transition-state theory on optB88-vdW//r2SCAN+rVV10 gives the reaction HfCpCl3 → Hf(C5H5)Cl2* + Cl* (HfCpCl3 = trichloro(cyclopentadienyl)hafnium) at a full inhibitor layer of acetic acid (bound by AcOH → C2H3O2* + ½ H2; 6.7 per nm²), less one molecule per cell, on bare Cu(111) (1.48 nm² cell, gas at 10 Pa) (remark: not checked against measurements; from a constrained structure, not a true saddle; the inhibitors move aside, over an unknown barrier; the top may be a constrained point on the way into the layer; with estimated vibrations) a log10 of the reverse rate constant in s⁻¹ (250 °C) of 12.8 and a log10 of the forward rate per site in s⁻¹, ignoring the reverse reaction (250 °C) of 4.1.
transition-state theory on HSE06-D3(BJ)//r2SCAN+rVV10 predicts that the reaction O-[C3H9Si]* + Hf(OiPr)4 → O-Hf(OiPr)3* + [C3H9Si]OiPr (Hf(OiPr)4 = tetraisopropoxohafnium) at a full inhibitor layer of (dimethylamino)trimethylsilane (bound by SiMe3(NMe2) + H* → SiC3H9* + C2H7N; 2.5 per nm²), less one molecule per cell, on non-crystalline HfO2 with 6.7 surface OH groups per square nanometer (1.19 nm² supercell, gas pressure 10 Pa) (remark: not checked against measurements; an upper limit; one patch of a glass that a learned potential made; with estimated vibrations) has a log10 of the reaction probability per collision (250 °C) of 0.0.
transition-state theory on optB88-vdW//r2SCAN+rVV10 predicts that the reaction [C2H3O2]* + WF6 → F* + [C2H3O2]WF5* at a full inhibitor layer of acetic acid (bound by AcOH → C2H3O2* + ½ H2; 7.4 per nm²) on pristine W(110) (1.48 nm² supercell, gas pressure 10 Pa) (remark: not checked against measurements; a higher saddle may lie on the way; its electronic state is in doubt; the adsorbed precursor is ionized, so this holds only at about one per cell; with estimated vibrations) has a log10 of the rate constant of the reaction from the adsorbed state in s⁻¹ (400 °C) of -14.1.
transition-state theory on HSE06-D3(BJ)//r2SCAN+rVV10 predicts that the reaction N-H* + Hf(NMe2)4 → N-Hf(NMe2)3* + HNMe2 (Hf(NMe2)4 = tetrakis(dimethylamido)hafnium) on β-Si3N4(0001) with 6.0 Si-H and 6.0 NH per nm² (1.50 nm² cell, gas at 10 Pa) (remark: r2SCAN+rVV10 missed its lab check on sticking probabilities) has a Arrhenius activation energy of the reaction from the adsorbed state (250 °C) of 1.01 eV, a log10 of the rate constant of the reaction from the adsorbed state in s⁻¹ (250 °C) of 0.3, a log10 of the reverse rate constant in s⁻¹ (250 °C) of 12.0 and a log10 of the reaction probability per collision (250 °C) of -12.1.
r2SCAN+rVV10 gives the reaction MoO2Cl2 → MoOCl2* + O* at a full inhibitor layer of butanethiol (bound by BuSH → C4H9S* + ½ H2; 5.9 per nm²), less one molecule per cell, on pristine Mo(110) (1.54 nm² supercell) (remark: not checked against measurements) a reaction energy (from the separated reactants to the adsorbed products) of -4.15 eV.
transition-state theory on optB88-vdW//r2SCAN+rVV10 predicts that the reaction [C2H5S]* + Ru(tmm)(CO)3 → [C2H5S]Ru(tmm)(CO)2* + CO (Ru(tmm)(CO)3 = tricarbonyl(trimethylenemethane)ruthenium) at a full inhibitor layer of diethyl sulfide (bound by Et2S → C2H5S* + C2H5*; 2.5 per nm²) on pristine Ru(0001) (1.57 nm² supercell, gas pressure 10 Pa) (remark: not checked against measurements; an unconfirmed saddle; with estimated vibrations) has a log10 of the rate constant of the reaction from the adsorbed state in s⁻¹ (250 °C) of 1.5.
transition-state theory on optB88-vdW//r2SCAN+rVV10 predicts that the reaction O-H* + Hf(MeCp)2Me(OMe) → O-Hf(MeCp)2(OMe)* + CH4 (Hf(MeCp)2Me(OMe) = methoxo(methyl)bis(methylcyclopentadienyl)hafnium) on dried amorphous SiO2, with strained, exposed Si and 1.4 free OH per nm² (1.45 nm² cell, gas at 10 Pa) (remark: r2SCAN+rVV10 missed its lab check on sticking probabilities; one patch of a glass that a learned potential made; the slab has a lower form; with estimated vibrations) has a log10 of the rate constant of the reaction from the adsorbed state in s⁻¹ (250 °C) of -2.6.
transition-state theory on r2SCAN+rVV10 gives the reaction Mo(cht)(CO)3 → C10H7MoO3* + H* (by C-H scission, on the surface's metal atoms; Mo(cht)(CO)3 = tricarbonyl(cycloheptatriene)molybdenum) at a full inhibitor layer of trimethoxy(propyl)silane (bound by Si(nPr)(OMe)3 → SiC5H13O2* + CH3O*; 1.7 per nm²), less one molecule per cell, on TiN (100), bare (1.78 nm² supercell, gas pressure 10 Pa) (remark: not checked against measurements; from a constrained structure, not a true saddle; with estimated vibrations) a log10 of the prefactor of the reaction from the adsorbed state in s⁻¹ (250 °C) of 13.1 and a log10 of the rate constant of the reaction from the adsorbed state in s⁻¹ (250 °C) of -5.1.
transition-state theory on r2SCAN+rVV10 predicts that the reaction MoO2Cl2 → MoOCl2* + O* at a full inhibitor layer of aniline (bound by aniline → C6H6N* + H*; 2.7 per nm²) on bare NiSi(010) slab cut from the Pnma cell with b as its shortest edge (1.13 nm² supercell, gas pressure 10 Pa) (remark: not checked against measurements; the product can fall back, so it assumes a further step that takes 1 s; the slab has a lower form; with estimated vibrations) has a log10 of the net rate per site in s⁻¹, ignoring competing reactions (250 °C) of -9.6, a log10 of the net rate per site in s⁻¹, ignoring competing reactions (400 °C) of -7.5 and a log10 of the net rate per site in s⁻¹, ignoring competing reactions (550 °C) of -6.1.
rev-vdW-DF2//r2SCAN+rVV10 predicts that the reaction O-H* + Zr(NMe2)4 → O-Zr(NMe2)3* + HNMe2 (Zr(NMe2)4 = tetrakis(dimethylamido)zirconium) on disordered RuO2 on Ru(0001) with an OH density of 3.8 nm⁻² (ruthenium native-oxide model) (1.57 nm² supercell) (remark: r2SCAN+rVV10 missed its lab check on barriers; its electronic state is in doubt; one patch of a glass that a learned potential made) has a transition-state energy (relative to the separated reactants) of -2.94 eV.
transition-state theory on optB88-vdW//r2SCAN+rVV10 predicts that MoO2Cl2 adsorbed on a full inhibitor layer of butylphosphonic acid (bound by BuPO3H2 → PC4H10O3* + H*; 2.8 per nm²), less one molecule per cell, on OH-terminated wz-CoO(0001), 5.7 bridge-bonded OH per nm², a model for cobalt's native oxide (1.40 nm² supercell) (remark: not checked against measurements; this method nearly closes the oxide's gap; with estimated vibrations) has a Arrhenius activation energy of molecular desorption (400 °C) of 2.03 eV, a log10 of the rate constant of molecular desorption in s⁻¹ (250 °C) of -1.8, a log10 of the rate constant of molecular desorption in s⁻¹ (400 °C) of 2.5 and a log10 of the rate constant of molecular desorption in s⁻¹ (550 °C) of 5.3.
transition-state theory on rev-vdW-DF2//r2SCAN+rVV10 predicts that the reaction [C2H5O]* + MoCl5 → Cl* + [C2H5O]MoCl4 at a full inhibitor layer of ethanol (bound by EtOH + OH* → C2H5O* + H2O; 4.5 per nm²), less one molecule per cell, on hydroxylated m-ZrO2(-111) with 4.5 bridging OH/nm² (1.33 nm² supercell, gas pressure 10 Pa) (remark: not checked against measurements; in the adsorbed product the ligand only bridges to the surface; no saddle was found; the products lie above the transition state; with estimated vibrations) has a log10 of the net rate per site in s⁻¹, ignoring competing reactions (250 °C) of 4.1, a log10 of the net rate per site in s⁻¹, ignoring competing reactions (400 °C) of 4.1 and a log10 of the net rate per site in s⁻¹, ignoring competing reactions (550 °C) of 4.0.
r2SCAN+rVV10 gives the reaction EtOH → OEt* + H* (by O-H scission, on the surface's metal atoms; EtOH = ethanol) on bare cubic TaN(100), distorted (1.54 nm² cell) (remark: a structure isn't fully relaxed; the ideal slab's distortion is peculiar to this cell) a O-H distance at the transition state (a bond that the reaction breaks) of 1.33 Å, a lower bound on the transition state's imaginary frequency of 1585 cm-1 and a zero-point correction to the transition-state energy (relative to the separated reactants) of -0.16 eV.
optB88-vdW//r2SCAN+rVV10 gives the reaction O-H* + Ru(EtCp)2 → O-Ru(EtCp)* + EtCpH (Ru(EtCp)2 = bis(ethylcyclopentadienyl)ruthenium) at a full inhibitor layer of bis(dimethylamino)dimethylsilane (bound by SiMe2(NMe2)2 + H* → SiC4H12N* + C2H7N; 2.0 per nm²), less one molecule per cell, on OH-terminated a-MoO3 (4.1 OH/nm²) as a model for molybdenum native oxide (1.46 nm² supercell) (remark: not checked against measurements; from a constrained structure, not a true saddle; one patch of a glass that a learned potential made; the adsorbed precursor is ionized, so this holds only at about one per cell) an activation barrier (from the adsorbed state) of 1.81 eV.